[DFT-PBEsol] θ-TaN(0001), with a full layer of NH in the places of the next N, band of the antisymmetric Ta-N stretch of NH bonded to three Ta (the lower in wavenumber of 2 such; 17 modes per cell), 0.9 nm² cell (remark: not checked against measurements; this method's intensities are noisy here, and weak ones by twofold or more; an idealized termination; less sure, as it couples to atoms that were held): infrared intensity (per cell, field normal to the surface) = 0.2 km/mol
[DFT-HSE06] 4H-silicon carbide in P63mc, O_C-Si_C associate, in its lowest form at each charge (remark: not checked against measurements): relaxation volume (charge +2, Fermi level at the valence band top) = 14.9 Å³, relaxation volume (charge +2, Fermi level at the conduction band bottom) = 15.6 Å³, slope of the formation energy with tensile biaxial strain in the (001) plane (charge +2, Fermi level at the valence band top) = -508 meV/%, slope of the formation energy with tensile strain under uniaxial stress along [100] (charge +2, Fermi level at the valence band top, minimum over orientations) = -224 meV/%, slope of the formation energy with tensile strain under uniaxial stress along [100] (charge +2, Fermi level at the valence band top, maximum over orientations) = -155 meV/%
[PBE0-D3(BJ)//ωB97X-D3(BJ)] PtCl2(CO)2 + (CH3)2NNH2 → Pt(CH3N(CH3)NH)Cl(CO)2 + HCl (protonolysis, gas phase) (remark: the same calculation in ωB97M-V missed its lab check on transition metals' reaction enthalpies): reaction enthalpy at 298 K = 48.4 kJ/mol
[LAK with a full core hole on r2SCAN geometries] amorphous oxide of Ga and Zn in the atomic ratio 1:5, O atom (neighbours Zn at 1.87 Å (which has 4 O), Zn at 1.91 Å (4 O), Zn at 1.93 Å (4 O)), defect-free, quenched sample 2, 1 eV broadening, energy scale calibrated to ZnO's measured peak (remark: not checked against measurements; a learned potential made the glass): peak cross-section of the O K-edge absorption (1st of 3 peaks) = 0.75 Mb, peak cross-section of the O K-edge absorption (2nd of 3 peaks) = 1.04 Mb, peak cross-section of the O K-edge absorption (3rd of 3 peaks) = 0.45 Mb
[ωB97M-V//r2SCAN+rVV10] NF3 adsorbed on a bare GaN(10-10) slab, coverage 1.01 per nm², reacted: split into N2 (with N from the surface, on Ga) and 3 × F (on Ga), 3 F-N bonds opened (remark: not checked against measurements; other products may be lower): reactive adsorption energy from the gas (negative if exothermic) = -10.32 eV
[rev-vdW-DF2] the reaction CH3CH2OH* → CH3CH2O* + H* on Ru(0001) precovered with 9.8 CO per nm², 1.02 nm² cell (remark: the barrier may be too high, as the path starts above the reactants' lowest state): O-H distance in the transition state (breaking bond) = 1.38 Å, magnitude of the transition state's imaginary frequency (rigid slab) = 1117 cm-1, net Bader charge on the adsorbate in the transition state = -0.12 e, zero-point correction to the forward barrier = -0.23 eV
[r2SCAN+rVV10] bare (-111) surface of monoclinic HfO2, O atom (in ClOS; bonded to S, and to Hf of the surface) of reacted SOCl2 (split into ClOS (on Hf and O) and Cl (on Hf)), coverage 0.76 per nm² (remark: other products may be lower): bond length O-S = 1.46 Å, bond length O-Hf (to the surface) = 2.39 Å, height above the adsorbate-free surface's top heavy atom = 1.0 Å
[HSE06 on r2SCAN geometries] CaO in Fm-3m, cleavage on the (100) plane, cut between atomic planes 2.40 Å apart, with Ca and O outermost on both sides (remark: not checked against measurements): relaxed work of separation (both faces together, in the 1×1 cell) = 1.409 J/m²
[optB88-vdW//rev-vdW-DF2] reaction Cu(acac)2* + H* → Cu(acac)* + Hacac* on Al-terminated θ-CuAl2(001), Hacac: acetylacetone (enol), acac: acetylacetonate (remark: the same calculation in rev-vdW-DF2 missed its lab check; the surface itself rearranges): activation barrier from the separately adsorbed reactants = 2.48 eV
[r2SCAN+rVV10] amorphous InGaZnO4 surface with 6.9 OH groups per nm², loss peak (mostly the O-H stretch of hydrogen-bonded OH bonded to Ga and In) in the infrared difference spectrum (after less before, reacting groups only, field normal to the surface, 20 cm-1 line width) of the step O-SiH3* + H2O → O-SiH2(OH)* + H2 (earlier: SiH3(NiPr2) binds at O-H and loses NiPr2 as HNiPr2), 1.2 nm² cell (remark: such values missed their lab check in r2SCAN+rVV10; one small patch, and a learned potential made the glass; the product may have lower forms): harmonic wavenumber = 3379 cm-1
[CCSD(T)//ωB97X-D3(BJ)] gaseous CuCp(OH2), name: aqua(cyclopentadienyl)copper (remark: not checked against measurements; this method's vertical and adiabatic electronic energies are in an impossible order, so at least one is poor): vertical electron affinity = 0.28 eV, adiabatic electron affinity (the anion is in loosely held pieces) = 0.20 eV
[DD-PBE0 on HSE06 geometries] β-Ga2O3 in C2/m, Mg on Ga's site next to N on O's site, charge +3, spin 1/2, on the O site with 3 Ga at a mean 1.91 Å and the Ga site with 6 O at a mean 2.00 Å, about C1 symmetry, nucleus: O with 1 N at 1.34 Å and 2 Ga at 2.03 to 2.25 Å, 1.34 Å from the atom with the most spin: isotropic ¹⁷O hyperfine coupling a = -15.1 MHz, axial ¹⁷O hyperfine coupling b (A∥ = a + 2b) = -26.5 MHz, quadrupole coupling eQVzz/h of ¹⁷O = -11.8 MHz, net spin on the atom (in its Voronoi cell) = 0.138 electrons
[HSE06 ΔSCF on r2SCAN+rVV10 geometries] Si(100)-(2×1), with one NH2 and one H on each dimer, and every NH2 on the same side of the row, In atom (in C2H6In; bonded to 2 C, and to 2 N of the surface) of the adsorbed product of the step N-H* + InMe3 → N-InMe2* + CH4, coverage 0.85 per nm² (remark: its lab check passed, but had no case like this; its calibration, in a metal, may not carry over; the product may have lower forms): core-level In 3d5/2 binding energy (from the vacuum level of the adsorbate-free surface, calibrated to one measured line) = 448.44 eV
[DD-r2SCAN] ordered Hf0.5Zr0.5O2 in Pc, V_Hf, net spin 1 μB at charge -3 and 0 μB at charge -4 (remark: one charge is never the lowest (negative U); such values missed their lab check): emission width at 0 K (electron capture at charge -3) = 0.61 eV
[transition-state theory on RPBE//r2SCAN+rVV10] α-cristobalite SiO2(101) surface with 4.9 single silanol groups/nm², reaction O-SiH2(NEt2)* + N2H4 → O-SiH2(NHNH2)* + HNEt2 (co-reactant's ligand exchange; following O-H* + SiH2(NEt2)2 → O-SiH2(NEt2)* + HNEt2; the grafted Si is bonded to one O of the surface), 1.63 nm² cell (remark: r2SCAN+rVV10 missed its lab check on barriers; a higher saddle may lie on the way): log10 of the rate of crossing the barrier in s⁻¹ (from the gas at 1 Torr, per free site, 100 °C) = -11.0, log10 of the rate of crossing the barrier in s⁻¹ (from the gas at 1 Torr, per free site, 200 °C) = -8.8, log10 of the rate of crossing the barrier in s⁻¹ (from the gas at 1 Torr, per free site, 300 °C) = -7.3, log10 of the rate of crossing the barrier in s⁻¹ (from the gas at 1 Torr, per free site, 400 °C) = -6.2, log10 of the rate constant of crossing the barrier in s⁻¹ (from the adsorbed state, 100 °C) = -3.0, log10 of the rate constant of crossing the barrier in s⁻¹ (from the adsorbed state, 200 °C) = 0.0
[LAK on r2SCAN geometries] amorphous oxide of In and Ga in the atomic ratio 1:5, O atom (bonded to 3 Ga; 2.55 Å from the defect) at interstitial H (charge -1; as H on metal; nearest metals Ga at 1.6 Å, Ga at 1.7 Å, Ga at 2.7 Å, Ga at 3.1 Å and Ga at 3.1 Å) (remark: such values missed their lab check; a learned potential made the glass; usually not the lowest form at this charge): quadrupole coupling C_Q of ¹⁷O = 5.43 MHz
[DFT-r2SCAN] a-In2O3, O atom (bonded to 4 In; 3.35 Å from the defect) at interstitial H (charge -1; as a hydroxyl; nearest metals In at 2.3 Å, In at 2.7 Å, In at 2.7 Å, In at 2.8 Å and In at 3.1 Å) (remark: not checked against measurements; a learned potential made the glass; it may ionize in a larger cell; metals trap two of the electrons, and in HSE06 such forms are almost never as stable as charge +1; includes a lasting rearrangement of the glass; without the cell's charged background, about 0.2 eV higher per unit of positive charge; with the core hole its sign may differ): initial-state O 1s binding-energy shift (relative to its element's mean in the defect-free film) = 0.13 eV, initial-state O 1s binding-energy shift (relative to the same atom without the defect) = -0.09 eV
[LAK on r2SCAN geometries] amorphous In-Zn oxide (In:Zn = 5:1), O atom (bonded to 3 In and 1 Zn; 3.69 Å from the defect) at interstitial H (charge +1; as a hydroxyl; nearest metals Zn at 2.4 Å, In at 2.6 Å, In at 2.7 Å, In at 3.0 Å and In at 3.1 Å) (remark: such values missed their lab check; a learned potential made the glass): quadrupole coupling C_Q of ¹⁷O = 3.34 MHz
[DFT-HSE06] cubic indium phosphide in F-43m, Be_In-Se_P associate, in its lowest form at each charge: relaxation volume (charge 0) = -17.6 Å³, slope of the formation energy with tensile biaxial strain in the (001) plane (charge 0) = 71 meV/%, slope of the formation energy with tensile strain under uniaxial stress along [110] (charge 0, minimum over orientations) = 30 meV/%, slope of the formation energy with tensile strain under uniaxial stress along [110] (charge 0, maximum over orientations) = 40 meV/%
[DFT-r2SCAN] nitrogen-doped Si3Ge (P-4m2) containing 1.9×10²⁰ cm⁻³ of substitutional N_Ge (1.56% of that sublattice), ordered alloy, periodic array of neutral dopants, at the undoped r2SCAN lattice, site symmetry m, no spin-orbit coupling (remark: not checked against measurements; another form is close in energy, and other methods may prefer it): share of the conduction band edge on N = 1.9 %, spin splitting of the conduction band edge (minority minus majority) = -0.084 eV
[DFT-HSE06] wurtzite zinc oxide in P63mc, Ag_Zn-V_O associate, in its lowest form at each charge (remark: not checked against measurements): change in formation energy at a hydrostatic volume change of -1.5% (charge -1, Fermi level at the valence band top) = -50 meV, change in formation energy at a hydrostatic volume change of +1.5% (charge -1, Fermi level at the valence band top) = 36 meV, change in formation energy at -2% biaxial strain in the (001) plane (charge -1, Fermi level at the valence band top) = -124 meV, change in formation energy at +2% biaxial strain in the (001) plane (charge -1, Fermi level at the valence band top) = 87 meV, change in formation energy at -1% strain under uniaxial stress along [100] in the most favourable orientation (charge -1, Fermi level at the valence band top) = -33 meV, change in formation energy at +1% strain under uniaxial stress along [100] in the most favourable orientation (charge -1, Fermi level at the valence band top) = -4 meV
[rev-vdW-DF2] zinc-blende ZnS(110) slab bearing two intact H2S, one SH and one H for every three surface Zn atoms, band of the wag of SH2 bonded to Zn (the highest in wavenumber of 3 such; one mode per cell) at the reacting site after the step S-H* + MoO2Cl2 → S-MoO2Cl* + HCl, 1.2 nm² cell (remark: not checked against measurements; the product may have lower forms): infrared intensity (per cell, field normal to the surface) = 1.2 km/mol
[LAK on r2SCAN geometries] amorphous In-Ga-Zn oxide (In:Ga:Zn = 1:1:2), Zn atom (neighbours O at 1.99, 2.03, 2.03 and 2.05 Å; H at 2.02 Å; nearest metal Zn at 2.87 Å; 2.02 Å from the defect) at an O vacancy holding one H (charge 0; as H on metal; the missing O was bonded to 1 In, 1 Ga and 2 Zn; nearest metals In at 1.6 Å, Zn at 2.3 Å, Zn at 2.4 Å, Ga at 2.4 Å and Ga at 3.5 Å) (remark: a learned potential made the glass; this form is never the stable one in HSE06): net s spin on the atom (in its PAW sphere) = 0.003 electrons, net p spin on the atom (in its PAW sphere) = 0.003 electrons, net d spin on the atom (in its PAW sphere) = 0.005 electrons
[optB88-vdW//rev-vdW-DF2] atomic I adsorbed on Co/Si-terminated CoSi(100) precovered with 3.2 Me-amd per nm², 1.56 nm² cell, Me-amd: N,N'-dimethylacetamidinate (remark: the same calculation in rev-vdW-DF2 missed its lab check on clean surfaces; the layer has a lower arrangement that the search missed; the clean surface's cell may differ in width): change in adsorption energy from the clean surface (positive if weaker) = 0.05 eV
[r2SCAN on HSE06 geometries] monoclinic zirconium dioxide, C_O-Hf_Zr associate, charge +3, spin 1/2, on the O site with 3 Zr at a mean 2.09 Å, about C1 symmetry, nucleus: Zr with 7 O at 2.09 to 2.23 Å, 2.92 Å from the atom with the most spin (remark: the isotropic part is numerically unsure by about 3 MHz; the isotropic part lacks core polarization; in a test radical the isotropic part was over 25% off the all-electron value): isotropic ⁹¹Zr hyperfine coupling a = -7.20 MHz
[r2SCAN+rVV10 on rev-vdW-DF2 geometries] bare (110)-oriented NiAl surface, ordered monolayer of the phosphonic acid C18H39O3P (R-PO(OH)2 → RPO3H* + ½ H2, R = octadecyl), 3.46 molecules per nm², 2 per cell (remark: this kind of calculation missed its lab check; such changes were mostly too negative): change in work function on coating = -1.84 eV
[r2SCAN on r2SCAN+rVV10 geometries] La2O3 (amorphous), reaction La-O + H2 → La-H + H-O of one molecule with one La-O bond, at one 2.41 Å bond picked as typical, with the attacked La bonded to 7 O, and the leaving O to 3 La at angles of 104° and 122° to the bond (remark: the same calculation in r2SCAN+rVV10 missed its lab check on reaction energies; a learned potential made the glass; other bonds change too; the search is unsure in glasses with a metal; the attacked bond doesn't fully break; includes a lasting rearrangement of the glass; the product is barely a minimum): reaction energy (from the free gas and the empty glass, negative if favourable) = 1.06 eV
[optB86b-vdW on r2SCAN geometries] copper in Fm-3m, vacancy-assisted lanthanum migration, on Cu's site, paired with a vacancy of Cu (remark: the same calculation in r2SCAN missed its lab check on differences between solutes): activation energy of diffusion with equilibrium vacancies = 1.09 eV, activation energy of diffusion at a fixed vacancy concentration = -0.05 eV
[DFT-r2SCAN] amorphous phase of In-Ga-Zn-O with 3:1:1 cation stoichiometry, O atom (bonded to 3 In and 1 Zn; 2.98 Å from the defect) at an O vacancy with one H 3.4 Å away (charge -1; as H on metal; the missing O was bonded to 2 In, 1 Ga and 1 Zn; the metals nearest to the vacant site are In at 1.9 Å, In at 1.9 Å, In at 2.5 Å, Zn at 2.5 Å and Ga at 3.3 Å) (remark: such values missed their lab check; a learned potential made the glass; metals trap two of the electrons, and in HSE06 such forms are almost never as stable as charge +1): quadrupole coupling C_Q of ¹⁷O = 2.31 MHz, field-gradient asymmetry η = 0.85
[DFT-r2SCAN] diamond-cubic germanium in Fd-3m, Nb_Ge, neutral, 1 unpaired electron, Nb relaxed off the site, like an interstitial beside a vacancy (remark: rough, as its electronic state depends on the k-points): distance from Nb to Ge (the nearest Ge among the neighbors of Nb and of its starting site) = 2.52 Å, stretching force constant between Nb and Ge (the nearest Ge among the neighbors of Nb and of its starting site) = 8.4 eV/Å², distance from Nb to Ge (the 2nd nearest Ge among the neighbors of Nb and of its starting site) = 2.59 Å, stretching force constant between Nb and Ge (the 2nd nearest Ge among the neighbors of Nb and of its starting site) = 5.9 eV/Å², distance from Nb to Ge (the 3rd to 4th nearest Ge among the neighbors of Nb and of its starting site) = 2.64 Å, stretching force constant between Nb and Ge (the 3rd to 4th nearest Ge among the neighbors of Nb and of its starting site) = 5.6 eV/Å²
[r2SCAN ΔSCF on r2SCAN+rVV10 geometries] β-Si3N4(0001) with 6.0 NH2 and 6.0 NH per nm², N atom (in a molecule with no bond to the surface; bonded to 2 C and W; one of 2 alike) of intact adsorbed W(NtBu)2(NMe2)2, coverage 0.67 per nm² (remark: not checked against measurements): core-level N 1s binding-energy shift (relative to N bonded to 2 C and W in gaseous W(NtBu)2(NMe2)2) = -0.73 eV, initial-state part of the N 1s shift (relative to N bonded to 2 C and W in gaseous W(NtBu)2(NMe2)2) = 0.04 eV, final-state (screening) part of the N 1s shift (relative to N bonded to 2 C and W in gaseous W(NtBu)2(NMe2)2) = -0.77 eV
[PBEsol ΔSCF on r2SCAN+rVV10 geometries] bare Pt(111), O atom (bonded to C, and to Pt of the surface; accepting an H bond from O) of intact adsorbed acetylacetone (enol), coverage 0.94 per nm² (remark: not checked against measurements): core-level O 1s binding-energy shift (relative to O bonded to C in gaseous Hacac, after adding the adsorbate-free surface's work function) = -1.07 eV